{"compound": "the aqueous cleavage of the Ge-Si bond of Ge(OH)3-SiH3 (a cluster model of SiGe) by OH⁻ with N(CH3)4⁺", "system": "3 further explicit waters, etchant at 1 mol/L, its parts already together, associative path", "method": "r2SCAN-D4/SMD//B3LYP-D4", "remark": "this method missed its lab check; the change with temperature is unreliable; ωB97M-V's barriers for Ge and SiGe are far above those from measured etch rates", "log₁₀(k_TST/s⁻¹) per bond (80 °C, [preassociated etchant] = 1 M)": -0.2}
{"compound": "aqueous cleavage of the Si-O bond of Si(OH)3-OB(OH)3⁻ (a cluster model of borosilicate glass) by water (helped by NH3)", "system": "3 additional explicit water molecules, 1 M etchant, associative mechanism", "method": "ωB97M-V/C-PCM//B3LYP-D4", "remark": "this method missed its lab check; the change with temperature is unreliable", "decadic logarithm of the Eyring–Polanyi rate per bond in s⁻¹ at 80 °C with etchant at 1 mol dm⁻³": 0.9}
{"compound": "cleavage of the Ge–O bond by HF in water for the Ge(OH)3-OGe(OH)3 cluster model of GeO2", "system": "6 additional explicit water molecules, 1 M etchant, associative mechanism", "method": "r2SCAN-D4/SMD//B3LYP-D4", "remark": "this method missed its lab check; the change with temperature is unreliable", "decadic logarithm of the Eyring–Polanyi rate per bond in s⁻¹ at 80 °C with etchant at 1 mol dm⁻³": 9.5}
{"compound": "aqueous-phase scission of the silicon–oxygen bond in Si(OSiH3)(OH)2-OSiH3 (a molecular model for SiO2) by the HF2⁻ ion", "system": "1 extra explicit H2O, etchant concentration 1 mol/L, stepwise via adduct", "method": "r2SCAN-D4/SMD//B3LYP-D4", "remark": "this method missed its lab check; the change with temperature is unreliable; with so few waters the barrier may be far off", "decadic logarithm of the Eyring–Polanyi rate per bond in s⁻¹ at 80 °C with etchant at 1 mol dm⁻³": 5.7}